First-principles data

formula, symmetry, case, theory, result
clean Pt(111) surface, -, "surface Pt atom (bonded to 9 Pt, and to O of the adsorbate; level with the adsorbate-free surface's top heavy atom) beside intact adsorbed iPrOH, surface coverage 0.94 nm⁻²", r2SCAN on r2SCAN+rVV10 geometries, "Bader charge on Pt in the ground state 0.11 e; Bader charge on Pt in the core-hole state, including the charge of the hole 0.13 e"
WC, P-6m2, "Pt migration by the vacancy mechanism, on W's site, paired with a vacancy of W", r2SCAN, platinum Bader net charge in the minimum-energy state 0.10 e; magnetic moment of Pt in the lowest-energy state 0 μB; ΔV_rel (ground state) -1.5 Å³; shortest Pt–C interatomic distance in the most stable configuration 2.17 angstrom